First-principles data

Calculations on the band of the symmetric Si-H stretch of SiH3 bonded to Ge (one mode per cell) at the reacting site after the step SiH4(g) → SiH3* + H* (at the two atoms of one dimer (bare Si and bare Ge)) on Si(001)-(2×1) surface terminated with hydrogen except at the reaction site (cell area 2.4 nm²) with r2SCAN+rVV10 (remark: the product may have lower forms) yield a band position (harmonic approximation) of 2199 cm-1, an anharmonic wavenumber estimated from a Morse potential of 2122 cm-1 and a harmonic wavenumber after deuteration (H → D) of 1564 cm-1.
With HSE06 at r2SCAN's lattice, we obtain for the nitrogen self-interstitial (N(i)) in wurtzite AlN (charge +1, Cs symmetry, local vibrational mode: the only one, mainly a stretch of N-N) a harmonic wavenumber ν̃ of 1579 cm-1.